Relaxed structures from a DFT study of interstitial N in Ga3AlAs4 (P-43m)

They can include metastable forms and reference structures, such as a clean host or a free molecule. Learned potentials proposed many of the starting structures, and made any amorphous part.

A periodic cell (Al6As24Ga18N, charge -3), relaxed in r2SCAN with forces of up to 0.19 eV/Å left:
49
Lattice="-5.6712 -5.6712 5.6712 -5.6712 5.6712 5.6712 -5.6712 0 -11.3425" pbc="T T T"
As -7.099 1.394 -7.123
As -9.838 -1.5 -7.017
Al -11.297 -0.051 -5.689
Al -5.645 -0.01 -5.714
Ga -8.516 2.745 -5.68
Ga -8.218 -3.131 -5.404
As -9.954 1.405 -4.252
As -4.238 1.399 -4.264
As -10.105 -4.228 -4.243
As -7.112 -1.246 -4.237
Ga -11.312 2.898 -2.862
Ga -11.369 -2.768 -2.777
Ga -8.56 0.024 -2.764
Ga -2.872 -0.045 -2.825
Ga -5.664 2.748 -2.827
As -12.75 1.416 -1.614
As -4.33 -1.497 -1.502
As -9.846 4.329 -1.496
As -15.575 -1.405 -1.409
As -7.069 1.406 -1.37
As -7.119 -4.223 -1.253
As -10.05 -1.292 -1.298
Ga -8.567 -2.757 0.029
Al -5.631 -0.045 -0.017
Al -0.053 0.016 -0.02
Ga -8.486 2.892 -0.034
Al -11.621 0.288 0.289
As -12.756 -1.614 1.412
As -7.051 -1.423 1.444
As -1.439 -1.41 1.379
N -12.71 1.372 1.37
As -9.719 1.415 1.422
As -4.256 1.408 1.415
As -7.061 4.253 1.44
Ga -13.901 0.27 2.542
Ga -11.605 2.547 2.544
Ga -2.872 -0.044 2.845
Ga -5.63 -2.81 2.866
Ga -8.415 0.009 2.861
Ga -5.66 2.83 2.855
As -7.11 -4.257 4.207
As -9.935 -1.402 4.236
As -7.05 1.42 4.312
Ga -8.52 -2.851 5.645
Ga -8.544 2.869 5.639
Al -11.354 0.011 5.703
As -7.107 -1.433 7.049
As -9.937 1.423 7.07
Ga -8.511 0.003 8.426

A periodic cell (Al6As24Ga18N, charge -1), relaxed in r2SCAN with forces of up to 0.23 eV/Å left:
49
Lattice="-5.6712 -5.6712 5.6712 -5.6712 5.6712 5.6712 -5.6712 0 -11.3425" pbc="T T T"
As -7.079 1.335 -7.185
Ga -8.524 2.653 -5.778
Al -11.319 -5.629 -5.682
Ga -8.517 -2.754 -5.732
Al -5.655 -0.035 -5.716
As -10.012 -4.073 -4.303
As -9.994 1.328 -4.288
As -4.174 1.319 -4.291
As -7.122 -1.375 -4.242
As -7.453 3.631 -3.907
Ga -2.762 -0.031 -2.861
Ga -11.26 2.9 -2.892
Ga -5.639 -2.76 -2.846
Ga -11.421 -2.745 -2.815
Ga -8.602 -0.021 -2.768
Ga -5.573 2.651 -2.848
As -9.809 4.392 -1.555
As -12.746 1.54 -1.481
As -7.063 -4.093 -1.363
As -15.548 -1.394 -1.406
As -4.22 -1.372 -1.416
As -7.081 1.343 -1.38
As -10.117 -1.344 -1.264
Ga -8.465 2.915 -0.099
Ga -8.568 -2.764 0.026
Al -5.687 -0.035 0.03
Al -11.558 0.195 0.187
As -7.12 -1.401 1.448
N -12.797 -0.242 1.409
As -4.257 1.419 1.382
As -9.891 1.551 1.369
As -7.022 4.255 1.379
Ga -2.818 -0.025 2.732
Ga -14.073 0.374 2.693
Ga -5.683 -2.821 2.82
Ga -8.534 0.073 2.786
Ga -5.624 2.857 2.826
As -7.079 -4.237 4.238
As -9.958 -1.393 4.178
As -4.273 -1.364 4.188
As -7.086 1.436 4.215
Ga -8.553 -2.813 5.619
Al -11.349 0.038 5.625
Al -5.734 -0.029 5.64
Ga -8.49 2.842 5.63
As -7.054 4.252 7.015
As -7.171 -1.387 7.065
As -9.934 1.449 7.052
Ga -8.51 0.078 8.5

A periodic cell (Al6As24Ga18N, charge +1), relaxed in r2SCAN with forces of up to 0.23 eV/Å left:
49
Lattice="-5.6712 -5.6712 5.6712 -5.6712 5.6712 5.6712 -5.6712 0 -11.3425" pbc="T T T"
As -7.057 1.388 -7.117
Ga -8.237 -2.587 -5.786
Al -5.528 0.093 -5.683
Ga -8.495 2.796 -5.72
Al -11.233 5.471 -5.462
As -9.924 1.437 -4.257
As -9.899 -3.487 -4.229
As -6.95 -1.256 -4.248
Ga -8.482 0.06 -2.852
Ga -5.673 -2.821 -2.843
Ga -2.754 -0.013 -2.754
Ga -11.37 2.796 -2.813
Ga -5.625 2.805 -2.824
Ga -11.582 -2.564 -2.715
As -4.259 -1.422 -1.405
As -9.886 -1.348 -1.402
As -12.799 1.38 -1.412
As -7.063 1.422 -1.399
As -9.934 4.202 -1.402
Ga -8.471 -2.84 -0.027
Al -11.344 0.021 0.021
Al -5.663 -0.013 0.017
Ga -8.489 2.821 0.017
As -12.688 -1.514 1.355
As -7.086 -1.425 1.429
N -15.659 0.412 1.431
As -9.934 1.432 1.417
As -4.251 1.419 1.416
As -7.091 4.253 1.416
As -9.811 -4.229 1.463
Ga -14.259 -0.236 2.666
Ga -8.53 -0.015 2.82
Ga -2.828 -0.003 2.799
Ga -5.692 2.815 2.814
Ga -5.707 -2.85 2.884
As -12.875 1.387 4.095
As -7.119 1.413 4.227
As -4.281 4.2 4.245
As -9.928 -1.42 4.258
As -4.283 -1.372 4.266
As -6.972 -4.301 4.415
Al -11.43 0.001 5.598
Ga -8.493 -2.835 5.677
Al -5.696 0.057 5.683
Ga -8.559 2.788 5.659
As -7.216 -1.262 7.081
As -10.043 1.439 7.052
As -7.164 4.147 7.121
Ga -8.671 0.062 8.517

A periodic cell (Al6As24Ga18N, charge +1, atomic moments summing to 1.2 μB), relaxed in r2SCAN with forces of up to 0.15 eV/Å left:
49
Lattice="-5.6712 -5.6712 5.6712 -5.6712 5.6712 5.6712 -5.6712 0 -11.3425" pbc="T T T"
As -7.15 1.412 -7.077
Ga -8.622 -2.812 -5.68
Ga -8.578 2.819 -5.672
Al -11.346 -0.021 -5.61
Al -5.763 0.003 -5.635
As -7.254 -1.365 -4.255
As -4.293 1.405 -4.275
As -10.011 -4.215 -4.219
As -9.979 1.428 -4.216
Ga -5.962 -2.937 -2.951
Ga -2.886 -0.022 -2.862
Ga -11.45 2.808 -2.85
Ga -11.395 -2.779 -2.752
Ga -8.616 0.028 -2.767
As -4.324 -1.555 -1.575
As -7.039 1.405 -1.483
As -7.238 -4.277 -1.384
As -12.897 1.449 -1.434
As -10.056 4.229 -1.399
As -10.063 -1.271 -1.26
Ga -8.301 3.044 -0.219
Al -5.649 -0.071 -0.08
Ga -8.607 -2.786 0.006
Al -0.052 0.011 0.011
Al -11.605 0.167 0.165
As -7.039 -1.495 1.38
As -1.48 -1.41 1.4
N -11.001 1.432 1.401
As -9.206 1.353 1.366
As -4.282 1.373 1.373
As -7.034 4.316 1.406
As -12.893 -1.435 1.463
Ga -5.669 -2.903 2.831
Ga -11.352 -2.815 2.765
Ga -2.883 -0.011 2.835
Ga -5.666 2.81 2.799
Ga -14.32 -0.014 2.859
Ga -8.256 -0.219 3.041
As -7.14 -4.275 4.236
As -9.966 -1.419 4.245
As -4.334 -1.411 4.239
As -7.029 1.429 4.31
As -4.307 4.252 4.252
Al -11.343 0.075 5.636
Ga -8.543 2.842 5.628
Ga -8.535 -2.854 5.672
As -7.132 -1.428 7.102
As -9.917 1.417 7.059
Ga -8.562 -0.025 8.496

A periodic cell (Al6As24Ga18N, charge +3), relaxed in r2SCAN with forces of up to 0.39 eV/Å left:
49
Lattice="-5.6712 -5.6712 5.6712 -5.6712 5.6712 5.6712 -5.6712 0 -11.3425" pbc="T T T"
As -7.156 1.396 -7.091
Ga -8.191 -2.449 -6.1
Al -5.665 0.071 -5.681
Ga -8.587 2.866 -5.71
Al -11.428 -5.482 -5.497
N -10.584 -4.284 -4.259
As -9.94 1.396 -4.273
As -8.828 -4.253 -4.244
As -7.061 -1.394 -4.221
As -4.255 1.419 -4.238
Ga -11.456 -2.96 -2.97
Ga -11.333 2.884 -2.932
Ga -8.555 0 -2.827
Ga -2.839 -0.007 -2.793
Ga -5.651 2.787 -2.784
As -9.95 -1.541 -1.53
As -12.713 1.358 -1.481
As -7.046 -4.214 -1.381
As -4.278 -1.408 -1.407
As -7.123 1.397 -1.422
As -15.683 -1.295 -1.3
As -9.985 4.183 -1.344
Al -11.273 -0.052 -0.052
Ga -8.539 -2.831 0.004
Al -5.697 0.007 0.02
Ga -8.49 2.78 0.059
As -12.741 -1.463 1.358
As -7.112 -1.434 1.412
As -1.478 -1.383 1.432
As -9.907 1.347 1.414
As -4.318 1.485 1.423
As -7.119 4.269 1.436
Ga -5.717 -2.887 2.807
Ga -2.925 0.047 2.792
Ga -11.263 2.806 2.809
Ga -8.492 -0.029 2.857
Ga -5.707 2.895 2.9
Ga -13.844 -0.412 3.242
As -9.955 -1.405 4.247
As -4.358 -1.374 4.191
As -7.131 -4.217 4.277
As -7.113 1.425 4.261
Ga -8.569 -2.818 5.658
Al -11.311 -0.035 5.728
Al -5.729 0.015 5.688
Ga -8.521 2.844 5.652
As -7.143 -1.421 7.065
As -9.919 1.429 7.092
Ga -8.573 -0.04 8.514

A periodic cell (Al6As24Ga18N, charge -2, atomic moments summing to 0.7 μB), relaxed in r2SCAN with forces of up to 0.13 eV/Å left:
49
Lattice="-5.6712 -5.6712 5.6712 -5.6712 5.6712 5.6712 -5.6712 0 -11.3425" pbc="T T T"
As -7.083 1.39 -7.137
As -9.831 -1.504 -7.02
Al -11.303 -0.058 -5.696
Al -5.632 0.007 -5.716
Ga -8.516 2.737 -5.697
Ga -8.192 -3.051 -5.454
As -10.012 -4.232 -4.254
As -9.96 1.403 -4.264
As -7.105 -1.221 -4.23
As -4.244 1.403 -4.244
Ga -11.308 2.903 -2.876
Ga -11.339 -2.778 -2.793
Ga -8.58 0.03 -2.762
Ga -2.87 -0.047 -2.821
Ga -5.684 2.746 -2.809
As -12.742 1.411 -1.616
As -4.333 -1.495 -1.489
As -9.854 4.339 -1.505
As -15.571 -1.417 -1.422
As -7.107 1.407 -1.355
As -10.048 -1.304 -1.303
As -7.12 -4.217 -1.246
Ga -8.577 -2.756 0.044
Al -5.662 -0.044 -0.01
Ga -8.523 2.909 -0.03
Al -11.621 0.242 0.245
As -12.76 -1.62 1.403
As -1.429 -1.4 1.367
N -12.666 1.385 1.365
As -9.79 1.413 1.418
As -4.258 1.393 1.411
As -7.077 4.245 1.442
As -7.073 -1.416 1.456
Ga -13.869 0.234 2.584
Ga -11.598 2.643 2.623
Ga -2.86 -0.049 2.837
Ga -5.66 2.819 2.845
Ga -5.633 -2.814 2.871
Ga -8.461 0 2.877
As -7.104 -4.263 4.22
As -9.951 -1.417 4.248
As -7.059 1.409 4.29
Al -5.687 -5.659 5.642
Ga -8.523 -2.861 5.649
Ga -8.536 2.856 5.634
Al -11.352 0.003 5.711
As -7.097 -1.445 7.047
As -9.935 1.425 7.072
Ga -8.512 -0.008 8.425

A periodic cell (Al6As24Ga18N, atomic moments summing to 0.5 μB), relaxed in r2SCAN with forces of up to 0.19 eV/Å left:
49
Lattice="-5.6712 -5.6712 5.6712 -5.6712 5.6712 5.6712 -5.6712 0 -11.3425" pbc="T T T"
As -7.035 1.399 -7.12
Ga -8.35 -2.576 -5.821
Al -5.557 0.068 -5.662
Ga -8.479 2.796 -5.722
Al -11.174 5.467 -5.487
As -7.006 -1.282 -4.259
As -9.927 1.444 -4.256
As -9.914 -3.524 -4.244
Ga -5.711 -2.817 -2.833
Ga -8.508 0.044 -2.836
Ga -2.745 -0.004 -2.751
Ga -11.389 2.796 -2.807
Ga -5.627 2.801 -2.817
Ga -11.492 -2.573 -2.684
As -4.266 -1.417 -1.413
As -12.824 1.4 -1.401
As -7.077 1.419 -1.396
As -9.955 4.169 -1.363
As -9.92 -1.296 -1.332
Ga -8.493 -2.83 -0.029
Al -5.664 -0.01 0.012
Ga -8.509 2.804 0.04
Al -11.378 0.055 0.066
As -12.703 -1.514 1.387
As -7.09 -1.426 1.425
N -15.626 0.337 1.427
As -4.238 1.437 1.372
As -7.089 4.249 1.416
As -9.82 -4.239 1.467
As -9.95 1.438 1.46
Ga -14.309 -0.26 2.701
Ga -8.534 -0.016 2.826
Ga -2.807 0.041 2.754
Ga -5.673 2.808 2.798
Ga -5.684 -2.832 2.877
As -12.9 1.37 4.108
As -4.254 -1.301 4.183
As -7.109 1.415 4.222
As -4.253 4.187 4.211
As -9.921 -1.418 4.263
As -6.944 -4.301 4.409
Al -11.428 0.01 5.601
Ga -8.465 -2.822 5.672
Al -5.677 0.05 5.665
Ga -8.55 2.799 5.65
As -10.025 1.438 7.048
As -7.16 -1.29 7.093
As -7.142 4.165 7.094
Ga -8.63 0.049 8.493

A periodic cell (Al6As24Ga18N, charge +2, atomic moments summing to 0.6 μB), relaxed in r2SCAN with forces of up to 0.31 eV/Å left:
49
Lattice="-5.6712 -5.6712 5.6712 -5.6712 5.6712 5.6712 -5.6712 0 -11.3425" pbc="T T T"
As -7.168 1.392 -7.064
Ga -8.233 -2.538 -5.904
Al -5.597 0.087 -5.712
Ga -8.561 2.883 -5.675
N -10.844 -4.279 -4.251
As -9.92 1.401 -4.263
As -9.077 -4.232 -4.241
As -6.956 -1.33 -4.247
Ga -11.558 -2.916 -2.952
Ga -8.498 -0.01 -2.855
Ga -11.324 2.856 -2.894
Ga -2.829 -0.035 -2.824
Ga -5.606 2.755 -2.819
As -9.922 -1.547 -1.567
As -12.704 1.374 -1.451
As -4.261 -1.415 -1.407
As -7.09 1.397 -1.428
As -9.921 4.229 -1.416
As -15.685 -1.281 -1.264
Al -11.256 -0.069 -0.072
Ga -8.491 -2.832 -0.03
Al -5.678 0.009 0.021
Ga -8.474 2.809 0.014
Al -0.198 0.151 0.184
As -9.852 -4.256 1.406
As -12.639 -1.519 1.357
As -7.092 -1.427 1.409
As -9.891 1.366 1.379
As -7.087 4.25 1.429
As -1.505 -1.446 1.462
As -4.295 1.462 1.451
Ga -5.724 -2.871 2.838
Ga -8.489 -0.017 2.835
Ga -2.917 0.002 2.838
Ga -11.261 2.813 2.797
Ga -5.686 2.891 2.914
Ga -13.87 -0.295 3.033
As -9.945 -1.408 4.236
As -7.167 -4.225 4.264
As -4.335 -1.416 4.257
As -12.678 1.44 4.268
As -7.106 1.422 4.265
Ga -8.575 -2.811 5.671
Al -11.311 -0.03 5.711
Al -5.715 0.019 5.698
Ga -8.54 2.815 5.665
As -7.188 -1.365 7.076
As -9.946 1.427 7.114
Ga -8.587 0.009 8.559

A periodic cell (Al6As24Ga18N, charge +2, atomic moments summing to 0.6 μB), relaxed in r2SCAN with forces of up to 0.20 eV/Å left:
49
Lattice="-5.6712 -5.6712 5.6712 -5.6712 5.6712 5.6712 -5.6712 0 -11.3425" pbc="T T T"
As -9.852 -1.592 -7.133
As -7.136 1.349 -6.998
Ga -8.349 3.092 -5.85
Al -11.333 -5.625 -5.651
Ga -8.439 -2.942 -5.666
Al -5.674 -0.039 -5.594
Al -11.121 -0.502 -5.428
As -10.384 2.074 -4.705
N -9.952 0.364 -4.266
As -9.909 -4.268 -4.217
As -12.822 -1.61 -4.172
As -7.042 -1.532 -4.241
As -4.253 1.385 -4.222
Ga -8.619 -0.197 -2.938
Ga -14.09 0.055 -2.921
Ga -2.845 -0.057 -2.841
Ga -5.716 2.756 -2.836
Ga -11.366 -2.95 -2.745
Ga -11.52 3.097 -2.667
As -7.214 1.319 -1.528
As -9.944 -1.513 -1.37
As -4.211 -1.463 -1.392
As -12.679 1.372 -1.44
As -9.877 4.275 -1.358
Al -5.719 -0.03 -0.06
Ga -8.499 -2.909 0.018
Al -11.287 -0.024 0.007
Ga -8.46 2.777 -0.009
As -7.031 -1.488 1.413
As -9.899 1.417 1.44
As -4.345 1.389 1.418
As -12.729 -1.381 1.458
As -1.493 -1.242 1.48
As -7.08 4.176 1.464
Ga -8.757 -0.344 2.613
Ga -5.654 -2.945 2.832
Ga -14.169 0.013 2.863
Ga -2.953 0.06 2.906
Ga -11.321 2.781 2.915
Ga -5.582 2.866 2.909
As -7.103 -4.306 4.235
As -9.97 -1.528 4.315
As -12.732 1.359 4.301
As -6.492 1.593 4.867
Ga -8.521 -2.958 5.68
Al -11.337 -0.062 5.717
Ga -8.445 2.878 5.771
As -9.89 1.393 7.043
As -9.88 -1.243 9.853

A periodic cell (Al6As24Ga18N, charge -1), relaxed in r2SCAN with forces of up to 0.30 eV/Å left:
49
Lattice="-5.6712 -5.6712 5.6712 -5.6712 5.6712 5.6712 -5.6712 0 -11.3425" pbc="T T T"
As -7.016 1.433 -7.132
As -9.901 4.21 -7.101
Ga -8.413 -2.617 -5.7
Al -11.333 0.044 -5.665
Al -5.591 0.048 -5.68
Ga -8.449 2.81 -5.697
Al -11.12 5.521 -5.436
As -10.243 -3.634 -4.571
As -7.006 -1.297 -4.235
As -9.912 1.447 -4.24
Ga -5.687 -2.815 -2.817
Ga -8.49 0.042 -2.816
Ga -2.776 0.017 -2.79
Ga -11.374 2.809 -2.784
Ga -5.591 2.789 -2.808
Ga -11.368 -2.608 -2.74
As -4.25 -1.414 -1.41
As -12.814 1.428 -1.361
As -7.055 1.417 -1.383
As -9.893 -1.306 -1.321
As -9.927 4.159 -1.328
Ga -8.473 -2.826 -0.001
Al -5.644 -0.011 0.025
Al -11.367 0.041 0.07
Ga -8.494 2.786 0.067
As -9.84 -4.261 1.432
As -12.669 -1.513 1.43
As -4.224 1.445 1.384
As -7.086 4.245 1.427
As -7.067 -1.422 1.451
N -15.549 0.256 1.514
As -9.936 1.416 1.485
Ga -14.248 -0.234 2.773
Ga -2.799 0.05 2.778
Ga -5.646 2.83 2.817
Ga -5.681 -2.848 2.917
Ga -8.509 -0.015 2.859
As -12.859 1.383 4.148
As -4.231 -1.302 4.201
As -7.087 1.435 4.244
As -9.895 -1.428 4.286
As -6.985 -4.364 4.368
Al -11.405 0.003 5.625
Ga -8.42 -2.835 5.679
Ga -8.533 2.818 5.679
As -7.135 -1.288 7.12
As -10.008 1.439 7.069
As -7.115 4.192 7.108
Ga -8.592 0.062 8.513

A periodic cell (Al6As24Ga18N, charge +3), relaxed in r2SCAN with forces of up to 0.29 eV/Å left:
49
Lattice="-5.6712 -5.6712 5.6712 -5.6712 5.6712 5.6712 -5.6712 0 -11.3425" pbc="T T T"
As -9.867 -1.585 -7.116
As -7.098 1.335 -7.019
Ga -8.207 3.142 -5.905
Ga -8.457 -2.933 -5.655
Al -11.326 -5.634 -5.648
Al -5.663 -0.035 -5.57
Al -11.135 -0.451 -5.432
As -10.469 2.18 -4.78
N -9.993 0.522 -4.297
As -9.896 -4.291 -4.221
As -12.803 -1.615 -4.172
As -7.077 -1.505 -4.243
As -4.231 1.378 -4.216
Ga -8.659 -0.126 -2.978
Ga -14.07 0.027 -2.909
Ga -11.331 -2.95 -2.767
Ga -2.83 -0.08 -2.835
Ga -5.687 2.734 -2.816
Ga -11.578 3.157 -2.539
As -7.206 1.317 -1.527
As -9.932 -1.493 -1.397
As -4.219 -1.477 -1.393
As -12.693 1.36 -1.416
As -9.854 4.281 -1.336
Al -5.727 -0.051 -0.068
Ga -8.493 -2.904 0.007
Al -11.26 -0.019 0.012
Ga -8.45 2.753 -0.001
As -7.036 -1.491 1.418
As -4.316 1.353 1.393
As -12.694 -1.381 1.484
As -1.494 -1.29 1.462
As -9.907 1.427 1.453
As -7.068 4.155 1.461
Ga -8.768 -0.348 2.611
Ga -5.672 -2.941 2.851
Ga -14.16 0.011 2.865
Ga -2.949 0.043 2.931
Ga -11.351 2.796 2.911
Ga -5.588 2.806 2.875
As -7.097 -4.328 4.242
As -9.958 -1.534 4.328
As -12.73 1.355 4.301
As -6.549 1.568 4.821
Ga -8.5 -2.962 5.677
Al -11.342 -0.075 5.715
Ga -8.493 2.831 5.768
As -9.915 1.362 7.083
As -9.899 -1.308 9.858

A periodic cell (Al6As24Ga18N, charge +2, atomic moments summing to 0.6 μB), relaxed in r2SCAN with forces of up to 0.46 eV/Å left:
49
Lattice="-5.6712 -5.6712 5.6712 -5.6712 5.6712 5.6712 -5.6712 0 -11.3425" pbc="T T T"
As -7.103 1.405 -7.116
As -9.929 4.27 -7.034
Ga -8.541 -2.835 -5.713
Al -5.695 -0.033 -5.718
Al -11.33 -0.059 -5.633
Ga -8.458 2.813 -5.647
As -9.979 -4.233 -4.303
As -7.119 -1.418 -4.307
As -9.922 1.412 -4.275
As -12.787 -1.398 -4.21
Ga -8.522 -0.022 -2.874
Ga -11.366 2.792 -2.866
Ga -11.361 -2.84 -2.839
Ga -3.103 0.302 -2.588
As -7.129 -4.215 -1.533
As -9.939 -1.411 -1.451
As -7.043 1.396 -1.52
As -9.955 4.291 -1.522
As -4.322 -1.472 -1.397
As -12.798 1.422 -1.441
Ga -8.398 2.942 -0.237
Ga -8.497 -2.813 -0.073
Al -11.301 0.062 -0.051
Al -5.73 0.019 0.009
Al -0.074 -0.021 0.036
N -7.119 4.303 0.509
As -9.942 -4.238 1.316
As -9.82 1.538 1.312
As -12.739 -1.355 1.37
As -7.117 -1.437 1.398
As -4.251 1.399 1.395
As -7.093 4.262 2.284
Ga -11.348 -2.821 2.741
Ga -14.217 0.038 2.742
Ga -11.35 2.836 2.724
Ga -5.709 -2.852 2.81
Ga -8.541 0.03 2.76
Ga -2.838 -0.035 2.833
Ga -5.481 2.528 3.118
As -9.942 -1.42 4.167
As -4.291 -1.432 4.217
As -7.176 1.313 4.349
As -7.117 -4.162 4.351
Al -11.55 -0.127 5.484
Ga -8.566 -2.722 5.718
Ga -8.617 2.752 5.733
As -10.113 1.269 7.063
As -7.148 4.189 7.084
Ga -8.558 0.009 8.502

A periodic cell (Al6As24Ga18N, charge +1), relaxed in r2SCAN with forces of up to 0.15 eV/Å left:
49
Lattice="-5.6712 -5.6712 5.6712 -5.6712 5.6712 5.6712 -5.6712 0 -11.3425" pbc="T T T"
As -7.167 -1.199 -9.843
As -9.869 -1.594 -7.134
As -7.162 1.366 -6.986
Ga -8.421 3.073 -5.809
Al -11.33 -5.62 -5.653
Ga -8.427 -2.946 -5.686
Al -5.698 -0.043 -5.6
Al -11.092 -0.501 -5.395
As -10.327 2.056 -4.646
As -9.909 -4.256 -4.219
As -7.04 -1.545 -4.23
N -9.944 0.32 -4.246
As -4.272 1.374 -4.219
Ga -8.646 -0.214 -2.96
Ga -2.855 -0.058 -2.843
Ga -5.735 2.76 -2.843
Ga -11.385 -2.951 -2.739
Ga -11.479 3.078 -2.74
As -7.221 1.311 -1.531
As -12.661 1.386 -1.467
As -9.936 -1.529 -1.365
As -4.205 -1.468 -1.387
As -9.893 4.285 -1.358
Al -5.723 -0.027 -0.059
Ga -8.517 -2.931 0.022
Al -11.285 -0.023 -0.011
Ga -8.456 2.794 -0.018
As -7.03 -1.511 1.401
As -12.727 -1.368 1.439
As -9.89 1.413 1.433
As -4.367 1.399 1.428
As -7.072 4.183 1.472
Ga -8.766 -0.372 2.589
Ga -5.645 -2.955 2.828
Ga -14.173 0.007 2.857
Ga -2.971 0.068 2.912
Ga -11.311 2.774 2.911
Ga -5.572 2.887 2.94
As -7.109 -4.308 4.23
As -9.978 -1.533 4.313
As -12.733 1.357 4.298
As -6.449 1.613 4.91
Ga -8.532 -2.965 5.685
Al -11.332 -0.053 5.718
Ga -8.405 2.904 5.782
As -9.874 1.408 7.022
As -7.16 -1.612 7.156
Ga -8.415 0.063 8.407
As -9.859 -1.209 9.846

A periodic cell (Al12As48Ga36N, charge -1), relaxed in r2SCAN with forces of up to 0.15 eV/Å left:
97
Lattice="5.6712 11.3425 5.6712 5.6712 5.6712 -11.3425 -5.6712 11.3425 -5.6712" pbc="T T T"
Ga 2.742 22.47 -14.265
Ga 2.827 11.402 -14.183
Ga 0.002 14.199 -14.189
Ga 2.832 17.019 -14.18
As 4.12 24.082 -12.89
As 1.439 15.584 -12.752
As 4.324 12.636 -12.687
Ga 2.902 14.149 -11.358
Ga 2.812 8.53 -11.339
Al 0.004 11.365 -11.35
Al 0.013 17.005 -11.343
Al 5.663 17.054 -11.346
Ga 2.827 19.828 -11.305
Al 5.876 11.22 -11.129
As 6.753 13.37 -10.259
As 7.037 24.111 -9.973
As 4.222 9.898 -9.907
N 7.126 11.595 -9.851
As 1.426 12.776 -9.934
As -1.405 15.62 -9.91
As 4.183 15.706 -9.926
As 1.372 18.455 -9.907
As 7.084 18.464 -9.926
As 4.245 21.297 -9.944
Ga -0.002 8.549 -8.491
Ga 5.644 8.494 -8.488
Ga 2.849 11.363 -8.514
Ga -0.001 14.173 -8.506
Ga 2.775 17.069 -8.499
Ga 5.662 19.887 -8.514
Ga 2.831 22.71 -8.518
Ga 5.617 14.397 -8.434
As 4.245 7.06 -7.082
As 1.432 9.949 -7.075
As -1.413 12.731 -7.094
As 4.286 12.798 -7.115
As 1.393 15.621 -7.09
As 4.231 18.468 -7.098
As 9.921 18.472 -7.089
As 1.406 21.297 -7.1
As 7.081 21.293 -7.102
As 4.251 24.127 -7.092
As 7.065 9.855 -7.02
As 7.089 15.711 -7.02
Ga 2.85 2.877 -5.671
Al -0.009 5.696 -5.666
Ga -2.849 8.528 -5.666
Ga 2.833 8.501 -5.669
Al -0.002 11.332 -5.657
Al 5.681 11.36 -5.687
Ga -2.82 14.168 -5.698
Ga 2.841 14.203 -5.707
Ga 8.496 14.191 -5.706
Al -0.016 17.033 -5.662
Ga 2.825 19.882 -5.675
Al 5.64 17.085 -5.639
As 4.247 9.954 -4.276
As -4.259 12.768 -4.258
As 1.431 12.784 -4.298
As 7.081 12.788 -4.264
As -1.356 15.533 -4.277
As 4.238 15.623 -4.262
As 9.919 15.607 -4.274
As 1.405 18.46 -4.259
As 4.251 21.294 -4.262
As 1.406 7.104 -4.24
As -1.411 9.913 -4.229
As 7.068 18.468 -4.236
Ga -0.001 2.861 -2.855
Ga 2.837 11.397 -2.89
Ga 2.827 5.691 -2.821
Ga -0.018 8.478 -2.764
Ga 5.635 8.538 -2.831
Ga 0.032 14.16 -2.846
Ga 5.665 14.21 -2.844
Ga 2.823 17.039 -2.839
Ga 8.492 17.02 -2.85
Ga -0.038 19.861 -2.844
Ga 2.819 22.692 -2.847
As 1.413 10.032 -1.479
As 1.43 4.232 -1.444
As 4.231 7.127 -1.389
As -1.423 12.777 -1.422
As 4.24 12.798 -1.438
As 1.396 15.625 -1.426
As 7.077 15.622 -1.417
As 4.247 18.457 -1.418
As 1.396 21.276 -1.422
Ga 2.911 8.718 -0.053
Al -0.078 17.059 -0.077
Al -0.009 0.024 -0.009
Al 5.701 11.417 -0.028
Ga 2.826 14.216 -0.006
As 4.321 10.038 1.418
As 7.104 12.8 1.402
As 4.238 15.625 1.412
Ga 2.84 11.389 2.84
